Relaxed structures from a DFT study of Ti substituting for Al at the coincidence interface of Al3Sc(111) with N-terminated wurtzite AlN(000-1)

They can include metastable forms and reference structures, such as a clean host or a free molecule. Learned potentials proposed many of the starting structures, and made any amorphous part.

A slab (Al132N52Sc27Ti, net moment 4.7 μB), relaxed in r2SCAN with the first 42 atoms held:
212
Lattice="11.5584 0 0 -5.7792 10.0099 0 0 0 37.7" pbc="T T F"
N 8.093 0.797 13.529
N -0.288 1.554 13.53
Al 9.463 2.091 13.466
N 9.018 3.924 13.533
N 5.02 0.044 13.587
N 2.839 2.342 13.647
N 5.932 3.157 13.574
N 0.586 4.606 13.583
N 3.678 5.422 13.57
N 6.767 6.238 13.65
N -1.651 6.96 13.588
N 1.432 7.695 13.643
N 4.521 8.515 13.576
N -3.883 9.276 13.588
Al 3.24 0.523 14.183
Al 6.345 1.363 14.18
Al 1.031 2.829 14.208
Al 4.173 3.673 14.19
Al 7.252 4.425 14.202
Al -1.172 5.153 14.186
Al 1.919 5.875 14.188
Al 4.947 6.727 14.184
Al -3.413 7.491 14.183
Al -0.34 8.261 14.179
Al 2.761 9.023 14.195
Al 5.872 9.765 14.184
Al -2.12 7.066 16.731
Al -3.563 9.593 16.725
Al -0.656 9.577 16.728
Al 6.552 2.018 16.8
Al 0.74 2.106 16.828
Sc 3.612 2.074 16.824
Al 5.075 4.538 16.765
Al 7.989 4.525 16.83
Al -0.712 4.599 16.801
Al 2.209 4.629 16.763
Sc 6.587 7.032 16.822
Sc 0.801 7.121 16.827
Al 3.72 7.064 16.758
Al 2.271 9.589 16.826
Al 5.16 9.605 16.795
Sc 9.444 2.069 16.915
N 3.24 0.551 6.542
N 4.124 3.631 6.534
N 1.892 5.927 6.54
N 5.008 6.716 6.501
N -3.433 7.481 6.542
N -0.328 8.248 6.52
N 6.351 1.312 6.553
N 0.998 2.846 6.59
N 7.237 4.399 6.554
N -1.214 5.17 6.566
N 2.786 9.017 6.559
N 5.895 9.795 6.614
Al 5.07 0.016 6.835
N 9.461 2.089 6.814
Al 0.519 4.604 6.849
Al -1.601 6.952 6.843
Al 4.616 8.488 6.844
Al 8.087 0.833 6.873
Al -0.296 1.562 6.859
Al 2.733 2.362 6.863
Al 5.918 3.053 6.857
Al 9.06 3.909 6.875
Al 3.721 5.473 6.853
Al 6.728 6.217 6.851
Al 1.393 7.744 6.859
Al -3.929 9.295 6.878
N 4.981 0.037 8.81
Al 9.452 2.083 8.832
N 2.843 2.329 8.798
N 5.895 3.166 8.797
N 0.59 4.684 8.816
N 3.657 5.402 8.799
N 6.806 6.215 8.793
N -1.682 6.985 8.814
N 1.465 7.715 8.797
N 4.523 8.494 8.816
N -3.842 9.263 8.815
N 8.104 0.757 8.889
N 8.976 3.917 8.888
N -0.308 1.581 8.965
Al 6.319 1.326 9.182
Al 1.042 2.874 9.185
Al -1.202 5.192 9.195
Al 5 6.709 9.203
Al -0.334 8.254 9.205
Al 5.893 9.766 9.172
Al 3.244 0.541 9.296
Al 4.126 3.63 9.287
Al 7.218 4.434 9.29
Al 1.899 5.936 9.291
Al -3.424 7.479 9.295
Al 2.779 8.988 9.296
N 6.309 1.343 11.149
N 3.227 0.55 11.218
N 1.07 2.87 11.162
N 4.128 3.632 11.203
N 7.208 4.443 11.202
N -1.181 5.19 11.159
N 1.904 5.939 11.209
N 5.007 6.704 11.169
N -3.436 7.475 11.218
N -0.317 8.253 11.18
N 2.762 8.981 11.209
N 5.908 9.738 11.151
Al 8.073 0.78 11.543
Al -0.274 1.557 11.46
N 9.448 2.096 11.456
Al 5.015 0.04 11.64
Al 9.009 3.947 11.551
Al 0.578 4.636 11.643
Al -1.644 6.965 11.643
Al 4.556 8.501 11.639
Al 2.809 2.349 11.678
Al 5.908 3.13 11.656
Al 3.682 5.429 11.652
Al 6.768 6.224 11.681
Al 1.436 7.714 11.679
Al -3.891 9.273 11.656
Sc 0.807 0.428 19.224
Al 3.676 0.388 19.169
Sc 6.568 0.366 19.22
Al 9.471 0.385 19.203
Al -0.662 2.932 19.206
Al 2.208 2.933 19.172
Al 5.118 2.895 19.151
Al 7.976 2.897 19.205
Sc -2.148 5.419 19.224
Al 0.766 5.408 19.152
Sc 3.67 5.41 19.223
Al 6.543 5.382 19.173
Al -3.547 7.926 19.172
Al -0.684 7.912 19.169
Al 2.255 7.909 19.171
Al 5.122 7.922 19.152
Al 5.113 1.233 21.549
Sc 3.677 8.739 21.55
Al -0.654 1.239 21.569
Al 2.226 1.243 21.559
Al 8.005 1.232 21.566
Al -2.115 3.748 21.57
Al 3.667 3.745 21.556
Sc 6.548 3.733 21.556
Sc 0.783 3.752 21.552
Al -3.562 6.242 21.564
Al -0.674 6.243 21.557
Al 2.232 6.242 21.558
Al 5.117 6.239 21.563
Al -4.994 8.746 21.562
Sc -2.107 8.747 21.556
Al 0.784 8.739 21.555
Al 0.783 2.078 23.927
Sc 3.674 2.075 23.91
Al 6.564 2.08 23.934
Sc 9.454 2.073 23.936
Al -0.669 4.576 23.924
Al 2.231 4.574 23.924
Al 5.116 4.577 23.921
Al 8.004 4.573 23.929
Al -2.112 7.066 23.916
Sc 0.783 7.079 23.913
Al 3.679 7.072 23.915
Sc 6.564 7.074 23.947
Al -3.55 9.577 23.923
Al -0.663 9.587 23.923
Al 2.234 9.581 23.925
Al 5.117 9.576 23.911
Sc 0.758 0.382 26.259
Al 3.638 0.41 26.308
Sc 6.573 0.42 26.265
Al 9.454 0.409 26.314
Al -0.685 2.89 26.314
Al 2.248 2.868 26.329
Al 5.126 2.927 26.285
Al 7.998 2.921 26.317
Sc -2.107 5.404 26.287
Al 0.786 5.417 26.266
Sc 3.676 5.411 26.288
Al 6.561 5.378 26.316
Al -3.547 7.909 26.32
Al -0.686 7.926 26.253
Al 2.247 7.911 26.266
Al 5.11 7.902 26.317
Al 4.955 1.31 28.487
Al 0.791 8.629 28.462
Sc 0.763 3.781 28.59
Al -0.661 6.244 28.638
Al 8.18 1.349 28.675
Al 3.641 3.734 28.705
Al -3.558 6.197 28.689
Al 2.255 6.232 28.679
Al 5.091 6.209 28.694
Al -4.989 8.746 28.673
Sc -2.035 8.745 28.718
Sc 3.633 8.739 28.687
Al -0.637 1.225 28.766
Ti 2.166 1.225 28.75
Al -2.099 3.746 28.791
Sc 6.54 3.704 28.776
Al 6.453 0.338 30.445
Sc 0.765 7.245 30.933
Sc 3.832 1.961 30.993
Al -0.513 4.628 31.043
Al -2.139 6.805 30.955
Al 3.653 6.983 31.04
Sc 6.531 6.969 31.028
Al -3.686 9.528 31.007
Al 5.237 9.613 31
Al 0.743 2.051 31.06
Al 2.218 4.551 31.126
Al 4.899 4.624 31.105

A slab (Al132N52Sc27Ti, net moment 4 μB), relaxed in r2SCAN with the first 42 atoms held:
212
Lattice="11.5584 0 0 -5.7792 10.0099 0 0 0 37.7" pbc="T T F"
N 8.093 0.797 13.529
N -0.288 1.554 13.53
Al 9.463 2.091 13.466
N 9.018 3.924 13.533
N 5.02 0.044 13.587
N 2.839 2.342 13.647
N 5.932 3.157 13.574
N 0.586 4.606 13.583
N 3.678 5.422 13.57
N 6.767 6.238 13.65
N -1.651 6.96 13.588
N 1.432 7.695 13.643
N 4.521 8.515 13.576
N -3.883 9.276 13.588
Al 3.24 0.523 14.183
Al 6.345 1.363 14.18
Al 1.031 2.829 14.208
Al 4.173 3.673 14.19
Al 7.252 4.425 14.202
Al -1.172 5.153 14.186
Al 1.919 5.875 14.188
Al 4.947 6.727 14.184
Al -3.413 7.491 14.183
Al -0.34 8.261 14.179
Al 2.761 9.023 14.195
Al 5.872 9.765 14.184
Al -2.12 7.066 16.731
Al -3.563 9.593 16.725
Al -0.656 9.577 16.728
Al 6.552 2.018 16.8
Al 0.74 2.106 16.828
Sc 3.612 2.074 16.824
Al 5.075 4.538 16.765
Al 7.989 4.525 16.83
Al -0.712 4.599 16.801
Al 2.209 4.629 16.763
Sc 6.587 7.032 16.822
Sc 0.801 7.121 16.827
Al 3.72 7.064 16.758
Al 2.271 9.589 16.826
Al 5.16 9.605 16.795
Sc 9.444 2.069 16.915
N 3.24 0.551 6.542
N 4.124 3.631 6.534
N 1.892 5.927 6.54
N 5.008 6.716 6.501
N -3.433 7.481 6.542
N -0.328 8.248 6.52
N 6.351 1.312 6.553
N 0.998 2.846 6.589
N 7.237 4.399 6.554
N -1.213 5.17 6.566
N 2.786 9.017 6.559
N 5.895 9.795 6.614
Al 5.07 0.016 6.835
N 9.461 2.09 6.814
Al 0.519 4.604 6.849
Al -1.601 6.952 6.842
Al 4.616 8.488 6.845
Al 8.087 0.833 6.873
Al -0.296 1.562 6.859
Al 2.733 2.363 6.863
Al 5.918 3.054 6.857
Al 9.06 3.909 6.875
Al 3.721 5.473 6.853
Al 6.728 6.217 6.851
Al 1.393 7.744 6.859
Al -3.929 9.295 6.877
N 4.981 0.037 8.81
Al 9.452 2.083 8.832
N 2.842 2.329 8.798
N 5.895 3.166 8.797
N 0.59 4.684 8.816
N 3.657 5.402 8.799
N 6.806 6.215 8.793
N -1.682 6.985 8.814
N 1.465 7.715 8.797
N 4.523 8.494 8.816
N -3.842 9.263 8.815
N 8.104 0.757 8.889
N 8.976 3.917 8.889
N -0.307 1.581 8.965
Al 6.319 1.326 9.183
Al 1.042 2.874 9.186
Al -1.202 5.192 9.195
Al 5 6.709 9.203
Al -0.334 8.254 9.205
Al 5.893 9.766 9.173
Al 3.244 0.541 9.295
Al 4.125 3.63 9.287
Al 7.218 4.434 9.29
Al 1.899 5.936 9.291
Al -3.424 7.479 9.295
Al 2.779 8.988 9.296
N 6.309 1.343 11.149
N 3.227 0.55 11.217
N 1.07 2.87 11.162
N 4.128 3.632 11.203
N 7.208 4.443 11.202
N -1.181 5.19 11.159
N 1.904 5.939 11.21
N 5.007 6.704 11.169
N -3.436 7.475 11.218
N -0.317 8.253 11.18
N 2.762 8.981 11.209
N 5.908 9.738 11.151
Al 8.073 0.78 11.544
Al -0.273 1.557 11.461
N 9.448 2.096 11.456
Al 5.015 0.04 11.64
Al 9.009 3.947 11.551
Al 0.578 4.636 11.643
Al -1.644 6.965 11.643
Al 4.556 8.501 11.639
Al 2.809 2.349 11.678
Al 5.908 3.13 11.656
Al 3.682 5.429 11.652
Al 6.768 6.224 11.681
Al 1.436 7.714 11.678
Al -3.891 9.273 11.657
Al 5.121 7.923 19.15
Sc 0.805 0.428 19.223
Al 3.676 0.389 19.169
Sc 6.567 0.367 19.221
Al 9.471 0.384 19.202
Al -0.663 2.931 19.207
Al 2.207 2.933 19.172
Al 5.119 2.895 19.151
Al 7.976 2.897 19.205
Sc -2.148 5.419 19.224
Al 0.766 5.408 19.151
Sc 3.669 5.409 19.224
Al 6.543 5.381 19.172
Al -3.548 7.925 19.17
Al -0.684 7.911 19.167
Al 2.255 7.909 19.17
Sc 3.677 8.739 21.549
Al -0.654 1.239 21.569
Al 2.225 1.243 21.558
Al 5.113 1.232 21.552
Al 8.005 1.232 21.566
Al -2.115 3.748 21.571
Al 3.666 3.744 21.558
Sc 6.548 3.732 21.555
Sc 0.781 3.752 21.555
Al -3.56 6.24 21.562
Al -0.671 6.244 21.554
Al 2.233 6.241 21.558
Al 5.115 6.239 21.561
Al -4.994 8.748 21.559
Sc -2.107 8.745 21.55
Al 0.785 8.74 21.555
Al 0.779 2.073 23.927
Sc 3.665 2.076 23.921
Al 6.563 2.079 23.931
Sc 9.456 2.075 23.936
Al -0.661 4.57 23.937
Al 2.227 4.576 23.927
Al 5.112 4.577 23.919
Al 8.003 4.572 23.927
Al -2.11 7.068 23.915
Sc 0.786 7.072 23.915
Al 3.678 7.068 23.911
Sc 6.561 7.074 23.938
Al -3.56 9.581 23.91
Al -0.657 9.584 23.913
Al 2.232 9.582 23.924
Al 5.119 9.581 23.919
Sc 0.78 0.397 26.28
Al 3.665 0.387 26.254
Sc 6.57 0.416 26.26
Al 9.465 0.416 26.308
Al -0.68 2.897 26.336
Al 2.233 2.895 26.312
Al 5.122 2.93 26.278
Al 8.005 2.916 26.318
Sc -2.103 5.405 26.283
Al 0.791 5.424 26.3
Sc 3.677 5.413 26.293
Al 6.568 5.382 26.305
Al -3.543 7.907 26.3
Al -0.669 7.914 26.25
Al 2.247 7.908 26.261
Al 5.115 7.915 26.296
Al 5.001 1.324 28.482
Al 0.805 8.626 28.475
Al -3.544 6.218 28.646
Al -0.656 6.26 28.633
Sc 3.664 8.747 28.644
Al 2.193 1.207 28.692
Al 8.153 1.333 28.67
Sc 0.796 3.747 28.655
Al 3.651 3.774 28.747
Al 2.255 6.221 28.743
Al 5.107 6.218 28.678
Al -4.979 8.729 28.66
Sc -2.044 8.774 28.66
Al -0.658 1.222 28.825
Sc 6.557 3.719 28.752
Al -2.088 3.756 28.825
Al 6.411 0.329 30.478
Al -2.184 6.871 30.931
Sc 3.844 1.932 30.985
Al 4.899 4.607 31.029
Al -0.566 4.71 31.003
Sc 6.567 6.941 30.993
Al 3.658 6.982 31.021
Sc 0.753 7.306 30.975
Al 5.261 9.532 30.97
Al 0.867 1.976 31.082
Al -3.638 9.497 31.056
Ti 2.147 4.539 31.169

A slab (Al132N52Sc27Ti, net moment 4.7 μB), relaxed in r2SCAN with the first 42 atoms held:
212
Lattice="11.5584 0 0 -5.7792 10.0099 0 0 0 37.7" pbc="T T F"
N 8.093 0.797 13.529
N -0.288 1.554 13.53
Al 9.463 2.091 13.466
N 9.018 3.924 13.533
N 5.02 0.044 13.587
N 2.839 2.342 13.647
N 5.932 3.157 13.574
N 0.586 4.606 13.583
N 3.678 5.422 13.57
N 6.767 6.238 13.65
N -1.651 6.96 13.588
N 1.432 7.695 13.643
N 4.521 8.515 13.576
N -3.883 9.276 13.588
Al 3.24 0.523 14.183
Al 6.345 1.363 14.18
Al 1.031 2.829 14.208
Al 4.173 3.673 14.19
Al 7.252 4.425 14.202
Al -1.172 5.153 14.186
Al 1.919 5.875 14.188
Al 4.947 6.727 14.184
Al -3.413 7.491 14.183
Al -0.34 8.261 14.179
Al 2.761 9.023 14.195
Al 5.872 9.765 14.184
Al -2.12 7.066 16.731
Al -3.563 9.593 16.725
Al -0.656 9.577 16.728
Al 6.552 2.018 16.8
Al 0.74 2.106 16.828
Sc 3.612 2.074 16.824
Al 5.075 4.538 16.765
Al 7.989 4.525 16.83
Al -0.712 4.599 16.801
Al 2.209 4.629 16.763
Sc 6.587 7.032 16.822
Sc 0.801 7.121 16.827
Al 3.72 7.064 16.758
Al 2.271 9.589 16.826
Al 5.16 9.605 16.795
Sc 9.444 2.069 16.915
N 3.24 0.551 6.542
N 4.124 3.631 6.534
N 1.892 5.927 6.54
N 5.008 6.716 6.501
N -3.433 7.481 6.542
N -0.328 8.248 6.52
N 6.351 1.312 6.553
N 0.998 2.846 6.59
N 7.237 4.399 6.554
N -1.214 5.17 6.566
N 2.786 9.017 6.56
N 5.895 9.795 6.616
Al 5.07 0.016 6.836
N 9.461 2.09 6.814
Al 0.518 4.604 6.85
Al -1.601 6.952 6.843
Al 4.616 8.488 6.845
Al 8.087 0.833 6.874
Al -0.296 1.562 6.86
Al 2.733 2.363 6.863
Al 5.918 3.054 6.857
Al 9.06 3.909 6.875
Al 3.721 5.473 6.853
Al 6.728 6.217 6.851
Al 1.393 7.744 6.859
Al -3.929 9.295 6.878
N 4.981 0.037 8.81
Al 9.452 2.083 8.833
N 2.843 2.329 8.798
N 5.895 3.166 8.797
N 0.59 4.684 8.816
N 3.657 5.402 8.799
N 6.806 6.215 8.793
N -1.682 6.985 8.814
N 1.465 7.715 8.797
N 4.523 8.494 8.816
N -3.842 9.263 8.815
N 8.104 0.757 8.889
N 8.976 3.917 8.889
N -0.308 1.581 8.966
Al 6.318 1.326 9.183
Al 1.042 2.874 9.185
Al -1.202 5.192 9.195
Al 5 6.709 9.203
Al -0.334 8.254 9.205
Al 5.893 9.766 9.172
Al 3.244 0.541 9.296
Al 4.125 3.63 9.287
Al 7.218 4.434 9.29
Al 1.899 5.936 9.292
Al -3.424 7.479 9.295
Al 2.779 8.988 9.296
N 6.309 1.343 11.149
N 3.227 0.55 11.217
N 1.07 2.87 11.162
N 4.128 3.632 11.203
N 7.208 4.443 11.202
N -1.182 5.19 11.159
N 1.904 5.94 11.21
N 5.007 6.704 11.169
N -3.436 7.475 11.218
N -0.318 8.253 11.18
N 2.762 8.981 11.209
N 5.908 9.738 11.151
Al 8.073 0.78 11.544
Al -0.274 1.557 11.459
N 9.448 2.096 11.456
Al 5.014 0.041 11.64
Al 9.009 3.948 11.551
Al 0.578 4.636 11.643
Al -1.644 6.965 11.643
Al 4.556 8.501 11.639
Al 2.809 2.349 11.678
Al 5.908 3.131 11.657
Al 3.682 5.429 11.652
Al 6.768 6.224 11.681
Al 1.436 7.714 11.678
Al -3.891 9.273 11.657
Al 5.121 7.924 19.149
Sc 0.806 0.429 19.221
Al 3.675 0.389 19.169
Sc 6.566 0.367 19.219
Al 9.471 0.387 19.202
Al -0.663 2.931 19.207
Al 2.206 2.933 19.172
Al 5.12 2.895 19.153
Al 7.976 2.896 19.206
Sc -2.148 5.418 19.227
Al 0.766 5.408 19.152
Sc 3.67 5.409 19.223
Al 6.543 5.381 19.174
Al -3.547 7.925 19.17
Al -0.683 7.912 19.168
Al 2.255 7.909 19.169
Sc 3.676 8.74 21.548
Al -0.655 1.238 21.569
Al 2.225 1.242 21.558
Al 5.114 1.232 21.554
Al 8.006 1.233 21.566
Al -2.115 3.745 21.573
Al 3.667 3.744 21.557
Sc 6.551 3.733 21.562
Sc 0.779 3.752 21.554
Al -3.561 6.241 21.566
Al -0.671 6.243 21.555
Al 2.234 6.241 21.555
Al 5.117 6.24 21.561
Al -4.994 8.749 21.557
Sc -2.106 8.743 21.552
Al 0.784 8.741 21.55
Al 0.777 2.072 23.925
Sc 3.672 2.072 23.919
Al 6.566 2.082 23.939
Sc 9.45 2.076 23.944
Al -0.664 4.569 23.94
Al 2.237 4.581 23.912
Al 5.109 4.582 23.915
Al 8.001 4.569 23.945
Al -2.112 7.074 23.923
Sc 0.782 7.078 23.905
Al 3.678 7.072 23.908
Sc 6.564 7.075 23.936
Al -3.557 9.577 23.91
Al -0.663 9.581 23.918
Al 2.227 9.585 23.922
Al 5.119 9.582 23.915
Al 2.24 7.916 26.248
Sc 0.776 0.392 26.27
Al 3.659 0.377 26.268
Sc 6.564 0.417 26.258
Al 9.453 0.409 26.297
Al 2.235 2.893 26.278
Al 5.137 2.93 26.282
Sc -2.097 5.407 26.291
Al 0.796 5.423 26.259
Sc 3.674 5.416 26.289
Al 6.566 5.378 26.3
Al -3.534 7.916 26.315
Al -0.676 7.918 26.276
Al 5.124 7.911 26.291
Al -0.711 2.897 26.377
Al 8.042 2.922 26.413
Al 4.96 1.317 28.483
Al 0.793 8.662 28.483
Sc 0.844 3.761 28.584
Al -3.571 6.224 28.611
Al -0.6 6.245 28.614
Sc 3.653 8.744 28.617
Al 2.174 1.215 28.677
Al -0.699 1.251 28.731
Al 8.149 1.355 28.67
Al 3.67 3.802 28.692
Al 5.107 6.234 28.687
Al 2.258 6.271 28.673
Al -4.983 8.758 28.665
Sc 6.508 3.705 28.802
Sc -2.063 8.78 28.782
Ti -2.024 3.822 29.022
Al 6.367 0.374 30.478
Al -2.086 6.509 30.851
Sc 0.803 7.309 30.943
Al 5.2 9.531 30.933
Sc 3.739 2.031 30.952
Al 0.696 2.089 30.978
Sc 6.633 7.001 30.985
Al 3.735 7.061 31.015
Al 2.284 4.671 31.118
Al 4.933 4.667 31.142
Al -3.748 9.691 31.142
Al -0.338 4.638 31.156
